DFT results

LDA run on S2Se6Sn3Ta (space group P2/m), 2D form, layer count 1 (remark: doubtful) finished: work function = 5.6 eV
LDA run on SSeZr (space group Pmn21), 2D form, 3 monolayers finished: hole mass (harmonic mean over directions) = 0.179 m_e
LDA run on Co3O6Rb, thin (010)-oriented layer, thickness ≈ 13 Å, indices referred to the ordered cell, Rh substituted for the outermost Co finished: calculated band gap = 0.0 eV
vdW-DF2 run on ordered PbSe0.5Te0.5 (space group Pmmn), antimony-on-tellurium substitution, 1 in every 8 substituted (remark: doubtful: it includes the strain energy of another functional's geometry) finished: substitution energy = 1.4 eV
r²SCAN+rVV10 run on Co5CuGa4 (space group P4/mmm), (1 0 1) slab, film thickness 11.1 Å finished: magnetic moment = 0.5 μB per atom
r²SCAN+rVV10 run on Cu2GaMn (space group P4/mmm) finished: density of states within about 0.4 eV of the Fermi level = 0.361 states/eV per atom, largest spin moment on one atom = 3.594 μB
PBEsol run on CaRuO3 (calcium ruthenium trioxide) (space group R-3c) (remark: doubtful) finished: largest spin moment on one atom = 0.000 μB
r²SCAN+SOC run on Co2Sn13 (space group P-1), lead-on-tin substitution (site 1 of 7), 1 in every 26 substituted finished: density of states within about 0.4 eV of the Fermi level = 0.401 states/eV per atom
PBEsol run on 211 MAX phase vanadium aluminum carbide, neutral carbon-on-aluminum antisite, 32-atom supercell, referenced to the pure elements finished: formation energy = 4.2 eV
MACE-MPA-0 (machine-learned potential) run on O6Si2Sn (space group C222) finished: volume = 16 Å³ per atom
r2SCAN run on CrPd8 (space group I4/mmm) (remark: not the ground state) finished: transverse speed of sound in a polycrystal = 2.058 km/s, elastic Debye temperature = 281.5 K
r2SCAN run on ordered In0.5Al0.5As (space group Amm2), neutral missing arsenic atom (next to 3 Al, 1 As and 1 In), 48-atom supercell finished: mean outward shift of the defect site's first shell of neighbours = 0.164 Å, largest shift of a host atom = 0.663 Å